Calculations on Sr2TlInBr2Cl4 (#1) with r²SCAN yield a Cl–neighbour distance averaged over the 4 closest atoms of 3.072 angstrom.